Relaxed structures from a DFT study of the aqueous cleavage of the Ge-Ge bond of Ge(GeH3)(OH)2-GeH3 (a cluster model of germanium) by HF; 1 further explicit water

They can include metastable forms and fragments. Learned potentials proposed many of the starting structures.

The reactants' complex (1 F, 3 Ge, 11 H and 3 O atoms, singlet), relaxed in B3LYP-D4 in a continuum of water:
18
pbc="F F F"
O 0.873 -1.5 -0.378
Ge -0.546 -0.378 -0.264
O -0.625 0.059 1.561
Ge -2.523 -1.717 -0.772
Ge -0.042 1.79 -1.276
F 1.405 0.925 2.542
O 3.048 0.02 0.478
H 0.534 0.558 2.15
H -0.996 -0.654 2.106
H -2.594 -2.89 0.221
H -2.41 -2.246 -2.212
H -3.772 -0.83 -0.635
H 0.343 1.571 -2.749
H 1.128 2.445 -0.52
H -1.288 2.69 -1.193
H 2.57 0.421 1.233
H 1.704 -1.017 -0.151
H 3.19 0.754 -0.139

The products' complex (1 F, 3 Ge, 11 H and 3 O atoms, singlet), relaxed in B3LYP-D4 in a continuum of water:
18
pbc="F F F"
O -0.788 0.962 1.54
Ge 0.195 1.772 0.3
O -1.081 2.684 -0.572
Ge 1.889 0.548 -0.966
Ge -1.722 -1.713 -0.982
F 1.015 3.082 1.236
O 0.332 -1.392 2.369
H 1.285 -1.295 2.52
H -0.745 3.103 -1.381
H 1.905 -0.886 -0.429
H 1.473 0.604 -2.44
H 3.224 1.264 -0.724
H -2.785 -1.379 0.078
H -1.167 -0.413 -1.587
H -0.575 -2.505 -0.33
H -0.37 0.122 1.859
H 0.268 -1.989 1.605
H -2.354 -2.568 -2.096

An intermediate (1 F, 3 Ge, 11 H and 3 O atoms, singlet), relaxed in B3LYP-D4 in a continuum of water:
18
pbc="F F F"
O -1.224 1.329 0.986
Ge 0.527 1.153 1.224
O 0.657 -0.573 1.843
Ge 2.158 1.781 -0.483
Ge -1.723 -0.28 -1.905
F 0.731 2.066 2.747
O -0.752 -2.342 0.834
H -1.483 0.955 0.093
H -0.148 -1.572 1.275
H 3.541 1.627 0.158
H 1.841 3.23 -0.865
H 1.93 0.802 -1.638
H -1.279 -1.801 -1.536
H -3.01 -0.778 -2.71
H -0.762 -0.243 -3.18
H 1.571 -0.893 1.937
H -1.593 -2.398 1.326
H -0.982 -2.064 -0.108
